free-standing graphene sheet with a six-atom vacancy (one ring), N substituted at its 6 edge sites and one H2 molecule on top / r2SCAN+rVV10 (remark: the molecule can also react with the sheet) / change in zero-point energy on going from the free gas to the transition state for passing through: 0.089 eV